With HSE06, we obtain for MgCdGe₂P₄ (space group #82) a calculated minimum vertical gap between the valence and conduction bands of 2.19 eV, a calculated band gap including spin-orbit coupling of 2.18 eV, a calculated density of 3.79 g cm⁻³ and a signed distance to the hull of all other phases (positive above) of -1 meV per atom.
With r2SCAN+rVV10, we obtain for H₅BNCl (space group #36) a self-trapped hole level depth of 2.51 eV and a STH binding energy of 0.838 eV.
Calculations on IrZn₁₅ (space group #187) with r2SCAN yield a magnetic moment of 0.00 μB per atom.
Calculations on VNi₂₇Si₂₆(110) surface (space group #221) with r2SCAN yield a work function φ of 4.75 eV.
With r2SCAN, we obtain for La2Cu5Ga3 (space group Pm) a modulus of rigidity of 28 GPa and an E-modulus of 76 GPa.
Calculations on Ca2VO4 (space group P21/c) with r2SCAN+U (remark: the magnetic order is undecided) yield a magnetic moment of 0.14 μB per atom.
With vdW-DF3-opt2, we obtain for SmGeO (space group #166) an enthalpy of formation of -2.24 eV atom⁻¹.
In experiments on PtSi (Pnma), the density is 12.4 g/cm³ (MnP type). With r2SCAN, we obtain for orthorhombic PtSi (space group Pnma) a calculated density of 12.29 g cm⁻³, a signed distance to the hull of all other phases (positive above) of -32 meV per atom, a cohesive energy E_c of 5.86 eV atom⁻¹ and an electronic density of states at the Fermi level N(E_F) of 0.22 per eV per atom.
Calculations on the (130) surface of TiGeSi (space group C2/c) with r2SCAN yield a work function φ of 4.20 eV.
Calculations on TmCuS₂ (space group #62) with HSE06 (remark: 4f levels left out) yield a calculated E_g of 2.65 eV.
With r2SCAN, we obtain for Ti₈V₁₅O₅₂(AsO₄) (space group #146) a compression modulus of 20 GPa.
With r2SCAN, we obtain for La₂Pd₂Al(201) surface (space group #15) a work function φ of 2.86 eV.
Calculations on TlLaTe₄(001) surface (space group #125) (atoms: as cut) with band alignment in G0W0 (on r2SCAN's bands) yield an E_vac − E_VBM at the G0W0 level of 3.87 eV and an EA (G0W0) of 3.00 eV.
Calculations on Ca₄Ti₃O₁₀(001) surface (space group #61) with r2SCAN yield an ionization energy of 4.57 eV.
With r2SCAN+rVV10, we obtain for Cs₅P₂I₂(100) surface (space group #64) an ionization energy of 3.06 eV.
Calculations on Ni₅Ir₄(301) surface (space group #139) with r2SCAN yield a work function φ of 5.26 eV.
With r2SCAN, we obtain for WZn₃(310) surface (space group #221) a surface formation energy of 2.15 J/m^2.
With HSE06, we obtain for PtCr₂O₈ (space group #12) a calculated minimum vertical gap between the valence and conduction bands of 2.47 eV.
Calculations on HfSiTe₄(010) surface (space group #36) with band alignment in G0W0 (on r2SCAN's bands) yield an E_vac − E_VBM at the G0W0 level of 5.18 eV, an EA (G0W0) of 4.34 eV, a G0W0 valence band offset (hole barrier) from InP at the most stable surface of -0.81 eV, a G0W0 limiting barrier height from InP of -0.81 eV and a ΔE_c relative to InP (G0W0, most stable surface) of 0.20 eV.
Calculations on BaPdGe₃ (space group #107) with r2SCAN yield an enthalpy of formation of -0.58 eV atom⁻¹.
With r2SCAN, we obtain for Ni₅Ga₂Sb (space group #139) a calculated density of 9.37 g cm⁻³, a signed distance to the hull of all other phases (positive above) of 93 meV per atom, a cohesive energy E_c of 4.16 eV atom⁻¹ and an electronic density of states at the Fermi level N(E_F) of 0.46 per eV per atom.
Calculations on LiNbF₆ (space group #148) with r2SCAN yield a volume per atom of 13.4 A^3/atom.
Calculations on AlHf₆N₃(10-1) surface (space group #11) with r2SCAN yield a surface formation energy of 1.93 J/m^2.
With r2SCAN+DMFT at 600 K with a fixed double counting, we obtain for NaMnGe (space group #129) (double counting: fixed, kelvin: 600) a magnetic-ion contribution to the states at the poorer edge of the DMFT gap (0 if there is no gap or a wide band sets it) of 0.00 %.